First-principles data

crystal; system; method; remark; result
clean Si0.5Ge0.5(100)-p(2×2) with buckled dimers; "surface Si atom (bonded to Si and 2 Ge, and to N of the adsorbate; 0.4 Å below the adsorbate-free surface's top heavy atom) beside reacted trisilylamine (split into SiH3 (on Ge) and H6NSi2 (on Si)), surface coverage 0.82 nm⁻²"; r2SCAN on r2SCAN+rVV10 geometries; "one random arrangement of the alloy; other products may be lower"; "Q_Bader of Si (ground state) 0.99 e; Bader charge of Si with the core hole (hole charge included) 0.13 e"
α-cristobalite SiO2(101) with 4.9 single silanols per nm²; "Si atom (in C8H24GeO2SbSi2; bonded to 3 C and Sb; one of 2 alike) of the adsorbed product of the step O-Ge(OMe)3* + Sb(SiMe3)3 → O-Ge(OMe)2(Sb(SiMe3)2)* + SiMe3(OMe) (earlier: Ge(OMe)4 binds at O-H and loses OMe as MeOH), coverage 0.61 per nm²"; r2SCAN on r2SCAN+rVV10 geometries; "the product may have lower forms; less sure, as electrons probably drifted into a level that the hole pulls down"; "Bader charge of Si with the core hole (hole charge included) 1.23 e; change in adsorbate Bader electron population from the ground state to the core-hole state (overestimates electron transfer) 0.07"